Simulation summary

According to DFT-LDA, ReMoO6 (P4/mmm) ((001) in-plane biaxial strain of +1%) has a density of states within about 0.2 eV of the Fermi energy of 0.155 states/eV per atom, a strain energy E_s of 5.214 meV/atom and an average in-plane stress (σ_xx + σ_yy)/2 (tensile > 0) of 6.406 GPa. At the PET-OMat-S (machine-learned potential) level, osbornite (TiN) (uniaxial strain ∥ [001]: +0.5%) shows a strain energy E_s of 0.320 meV/atom and a uniaxial tensile stress (negative in compression) of 2.166 GPa. According to PET-OMat-S (machine-learned potential), BaSrV2O6 (Fm-3m) has a modulus of rigidity (Hill average) of 74.68 GPa, an E_Hill of 193.6 GPa, a c11 of 220.4 GPa, a c12 of 127.4 GPa, a c44 of 102.5 GPa and a Hill-averaged Poisson ratio of 0.296. According to GGA-PBE, Pb2HgSeTe2 (I4mm) has an atomic volume of 32.0 Å³ per atom.